Formula  Symmetry  System  Functional  Remark  900 K Seebeck coefficient when doped to 1e+18 carriers per cubic centimeter [μV K⁻¹]  900 K Seebeck coefficient when doped to 1e+19 carriers per cubic centimeter [μV K⁻¹]  900 K Seebeck coefficient when doped to 1e+20 carriers per cubic centimeter [μV K⁻¹]  900 K Seebeck coefficient when doped to 1e+21 carriers per cubic centimeter [μV K⁻¹]
LuPt2B  #180  negative charge carriers (e⁻)  r2SCAN+SOC  The undoped crystal's own electrons and holes change the coefficient by 10 μV/K or more up to 10²⁰ per cm³ at 300 K, up to 10²¹ at 600 K and up to 10²¹ at 900 K, and the second set's often at heavier doping and lower temperature too. Those values, of which some even have their sign reversed, hang on the overlap, and on giving electrons and holes the same relaxation time. r2SCAN can close a real gap. HSE06 gives these bands no gap  -11  -12  -16  -59
Sn6SiO8  F-43m  electrons  HSE06+SOC  -  -657  -459  -264  -89